DFT results

LAK predicts that AlB2N3 (Fmm2) has an orientationally averaged effective hole mass (harmonic average) of 1.127 m₀.
PBEsol predicts that Sc2GeHfO7 (Cm) (remark: doubtful) has an orientationally averaged effective hole mass (harmonic average) of 3.181 m₀.